## CsAs2S3 (Pmmn)
r2SCAN results
compression modulus: 8 GPa

## Mg6VMn3Fe5H30 (P1)
HSE06 results
computed Eg^dir: 2.49 eV